| Crystal | Space group | System | Theory | Result |
|---|---|---|---|---|
| Na3Hg6Sn4F23 | P1 | gap: G0W0, wavelength: 589, thickness: 500 | r2SCAN with independent particles and G0W0's gap, at 589 nm | n at 589 nm (for ħω < direct E_g) 1.74; optical birefringence at λ = 589 nm (provided ħω is below the direct bandgap) 0.409 |
| PbIF (lead fluoride iodide) | Pnma | - | r2SCAN, of the electrons alone | optical birefringence 0.097; refractive index (RI) 2.346 |